We ran r2SCAN+rVV10 on wurtzite-type Al₀.₇₅Sc₀.₂₅N with zinc substituted on 8.33% and titanium on 8.33% of the cation sites (stress-free, one Al₂₈Sc₁₂Ti₄Zn₄N₄₈ SQS, most favourable unconstrained ferroelectric reversal path identified in a cell of 48 f.u.) (remark: not checked against measurements) and found that its switching barrier is 66.0 meV per formula unit. When the polar Pca2₁ phase of ZrO₂ with 6.25 cat.% Y and Cl on 3.12% of anion sites (fully relaxed, one Zr₃₀Y₂O₆₂Cl₂ SQS, uniform shift-across (SA) switching path through Pbcm, O passing through the cation planes) is calculated with LDA (remark: not checked against measurements), the switching barrier is 108.3 meV per formula unit, the energy of the reversed state relative to the start, with the dopants left in place is 1.4 meV per formula unit and the spontaneous polarization (half the charge switched along c) is 61.8 μC/cm². When polar orthorhombic ZrO₂ (space group 29) with cation-site In at 6.25% and compensating O vacancies on 1.56% of the O sublattice ((111) film under +2% biaxial strain, one quasirandom Zr₃₀In₂O₆₃ supercell, lowest of the unconstrained polarization-reversal paths found, 32 f.u. reversed) is calculated with r2SCAN+rVV10 (remark: not checked against measurements; its saddle is one of uniform reversal), the switching barrier is 15.1 meV per formula unit. We ran LDA on polar orthorhombic (Pca21) Hf0.75Zr0.25O2 with Ba on 3.12% of the cation sites and compensating vacancies on 1.56% of the O sites (stress-free, one quasi-random Hf23Zr8BaO63 cell, uniform polarization reversal through the tetragonal structure) (remark: not checked against measurements) and found that its switching barrier is 70.1 meV per formula unit, its energy of the reversed state relative to the start, with the dopants left in place is 48.6 meV per formula unit and its spontaneous polarization (half the charge switched along c) is 51.1 μC/cm². We ran HSE06 on r2SCAN+rVV10 geometries on polar orthorhombic Hf₀.₅Zr₀.₅O₂ (space group 29) with cation-site Sr at 3.12% and compensating O vacancies on 1.56% of the O sublattice ((001) film under 0% biaxial strain, one quasirandom Zr₁₆Hf₁₅SrO₆₃ supercell, lowest of the unconstrained polarization-reversal paths found, 32 f.u. reversed) (remark: not checked against measurements) and found that its switching barrier is 37.1 meV per formula unit. We ran PBEsol on Ca,W-codoped polar orthorhombic Hf₀.₅Zr₀.₅O₂ (Pca2₁) with 3.12% Ca and 3.12% W on the cation sites (all stresses relaxed to zero, one SQS model Hf₁₅Zr₁₅CaWO₆₄, homogeneous (not domain-wall) switching with polar and spacer layers swapped) (remark: not checked against measurements) and found that its switching barrier is 49.2 meV per formula unit, its energy of the reversed state relative to the start, with the dopants left in place is 0.2 meV per formula unit and its spontaneous polarization (half the charge switched along c) is 53.4 μC/cm². We ran LDA on polar orthorhombic (Pca21) HfO2 with Gd on 6.25% of the cation sites and compensating vacancies on 1.56% of the O sites ((001) film at +2% biaxial strain, one quasi-random Hf30Gd2O63 cell, uniform polarization reversal with oxygen crossing the cation planes, through Pbcm) (remark: not checked against measurements) and found that its switching barrier is 155.0 meV per formula unit, its energy of the reversed state relative to the start, with the dopants left in place is 4.0 meV per formula unit and its spontaneous polarization (half the charge switched along c) is 67.6 μC/cm². When Sn-doped polar orthorhombic HfO₂ (Pca2₁) with Sn on 6.25% of cation sites ((001) epitaxial film, biaxial strain of 0%, alloy modelled by one Hf₃₀Sn₂O₆₄ SQS, spatially uniform switching by oxygen transit through the metal planes, via Pbcm) is calculated with r²SCAN (remark: not checked against measurements), the switching barrier is 182.9 meV per formula unit, the energy of the reversed state relative to the start, with the dopants left in place is 0.2 meV per formula unit and the spontaneous polarization (half the charge switched along c) is 71.3 μC/cm².